First-principles data

At the DFT (PBEsol) level, a (100)-oriented TaFePt2 surface (I4/mmm) (film 7.7 angstroms in thickness) shows a density of states within about 0.2 eV of the Fermi level of 0.973 states/eV per atom, a spin polarisation near the Fermi level of -13.06 % and a largest spin moment on one atom of 2.882 μB.
According to r2SCAN meta-GGA, Cs2PdAuO4 (Amm2) has a density of states within about 0.2 eV of the Fermi level of 0.725 states/eV per atom.